Calculations on rhombohedral Ti<sub>2</sub>Pd<sub>2</sub>GeSi [R3m] with WC yield a cell volume per atom of 16.8 A^3/atom. With PBEsol, we obtain for RbCdYBr6 [P312] a lowest zone-centre optic mode frequency (negative when imaginary) of 27.75 cm^-1, a ⟨ε<sub>∞</sub>⟩ of 3.171, a directionally averaged long-wavelength refractive index of 1.781 and an extraordinary minus ordinary refractive index of -0.145. With SCAN+rVV10, we obtain for Ni3In2Bi [P6/mmm] a calculated band-gap energy of 0.00 eV. With HSE06, we obtain for Fe2SiGe [P4/mmm] a cell volume per atom of 10.7 A^3/atom. Calculations on orthorhombic ordered BaSe<sub>0.75</sub>Te<sub>0.25</sub> [Pmmm] with MGGAC (remark: doubtful) yield a conduction-band effective mass of 0.42 m₀. With HSE06, we obtain for tetragonal ordered Sn<sub>0.8</sub>Ge<sub>0.2</sub>Te [I4] ([100], [001] shear strain component = +1.12%) a calculated band-gap energy of 0.42 eV. With sX-LDA, we obtain for orthorhombic ordered Mg<sub>0.75</sub>Zn<sub>0.25</sub>O [Pmm2] a calculated band-gap energy of 3.64 eV. Calculations on cubic MgHfF<sub>6</sub> [Fm-3m] with SCAN+rVV10 (remark: doubtful) yield a hole conductivity effective mass (directional harmonic mean) of 3.270 m₀. Calculations on tetragonal Na<sub>4</sub>GaI<sub>5</sub> [I4/m] with PBEsol yield a cell volume per atom of 33.1 A^3/atom. Calculations on orthorhombic TiNbCN [Pmm2] with PBEsol yield a lowest zone-centre optic mode frequency (negative when imaginary) of 134.9 cm^-1. With HSE06, we obtain for rhombohedral Bi2AuK4Rb [R-3m, no. 166] a calculated band-gap energy of 0.79 eV. With LDA, we obtain for rhombohedral PbSiCSn [R3m] a cell volume per atom of 20.8 A^3/atom. With PBEsol, we obtain for monoclinic Cd<sub>2</sub>Sn<sub>2</sub>S<sub>3</sub>Se [Cm] a formation enthalpy of -0.49 eV/atom. Calculations on tetragonal TaRhNi<sub>2</sub> [I4/mmm] with HSE06 yield a formation enthalpy of -0.43 eV/atom. With HSE06, we obtain for ScZrRhCu [F-43m] (+0.75% biaxial strain in the (001) plane) a lowest zone-centre optic mode frequency (negative when imaginary) of 68.75 cm^-1. Calculations on tetragonal YCo<sub>2</sub>P<sub>2</sub> [I4/mmm] ((100) in-plane biaxial strain of -0.8%) with vdW-DF-cx yield an electronic density of states near the Fermi level (within about 0.2 eV) of 0.486 states/eV per atom, a spin polarization near the Fermi level of -10.45 % and a max. atomic spin moment m<sub>s</sub> of 0.627 μ_B.